Computed values

formula & symmetry & case & theory & remark & result \\
\hline
Sn3HfO8 & Cmmm, #65 & - & LDA & doubtful: it includes the strain energy of another functional's geometry & formation energy from the elements -2.44 eV/atom \\
BaPbSn2O6 & P4/mmm & -0.8% uniaxial strain along [110] & PBEsol & - & energy difference ΔE with respect to the unstrained lattice 0.683 meV per atom; σ (uniaxial, tension positive) -1.866 GPa \\
KLaHf2O6 & I-42m & -1.5% uniaxial strain along [001] & PBE & - & energy difference ΔE with respect to the unstrained lattice 2.935 meV per atom; σ (uniaxial, tension positive) -4.576 GPa \\
Sr2TiSnO6 & I4/m, #87 & -4.5% biaxial strain in the (100) plane & PBE0 & - & computed minimum vertical band gap 5.839 eV \\